First-principles data

one Cu adatom on 0.25 ML S/Ru(0001)
functional: transition-state theory on r2SCAN+rVV10
remark: not checked against measurements; the added element's arrangement is assumed
rate per path of hopping in the easiest direction (25 °C): 1.3e+08 s⁻¹
rate per path of hopping in the easiest direction (100 °C): 8.2e+08 s⁻¹
rate per path of hopping in the easiest direction (250 °C): 6.7e+09 s⁻¹
rate per path of hopping in the easiest direction (400 °C): 2.1e+10 s⁻¹